First-principles data

Within PET-MAD-S 1.6 (machine-learned potential), an As atom occupying a Si lattice site in Ge7Si (R3) (sublattice concentration 1/4) is found to have a substitution energy of -0.2 eV.
Within DFT (PBE), a Pb atom occupying a Bi lattice site (site 3 of 3) in AlBi3O6 (R3) (sublattice concentration 1/9) is found to have a substitution energy of 0.7 eV.
An Al atom occupying an In lattice site (site 2 of 2) in Ga2InN3 (P3m1) (sublattice concentration 1/6) was studied in MACE-MPA-0 (machine-learned potential), where its substitution energy equals -3.5 eV.
A Pb atom occupying a Bi lattice site (site 2 of 3) in nevskite (bismuth monoselenide) (sublattice concentration 1/18) was studied in PBE+D3(BJ), where its substitution energy equals -0.3 eV.
A P atom occupying a Si lattice site (site 4 of 6) in Ge2Si3 (Cm) (sublattice concentration 1/18) was studied in SCAN (remark: doubtful: it includes the strain energy of another functional's geometry), where its substitution energy equals 0.5 eV.
Ag substituting for Ni (site 2 of 2) in CoNi4Si10 (Immm) (1 in 8) was studied in DFT (r2SCAN), where its substitution energy equals 3.9 eV.
A Si atom occupying a Ge lattice site in B20 cobalt monogermanide (P2_13) (sublattice concentration 1/16) was studied in DFT (LDA), where its substitution energy equals -0.7 eV.
Within DFT (LDA), a S atom occupying a N lattice site in a sheet of boron nitride (sublattice concentration 1/16) (remark: doubtful: it includes the strain energy of another functional's geometry) is found to have a substitution energy of 5.1 eV.
Within PBE+D3(BJ), a N atom occupying a S lattice site (next to 3 Ti) in MoTiS4 (P-6m2) (sublattice concentration 1/16) is found to have a substitution energy of 1.0 eV.
An As atom occupying a Ge lattice site (site 2 of 3) in W4Ge3Si5 (Amm2) (sublattice concentration 1/6) was studied in optB88-vdW (remark: doubtful: it includes the strain energy of another functional's geometry), where its substitution energy equals 0.3 eV.
Within DFT (PBE), a Cu atom occupying a Zn lattice site (site 2 of 2) in ZnCdO2 (P3m1) (sublattice concentration 1/8) is found to have a substitution energy of 2.4 eV.
A Sb atom occupying a Se lattice site in marcasite-type iron diselenide (sublattice concentration 1/16) was studied in DFT (PBE), where its substitution energy equals 0.8 eV.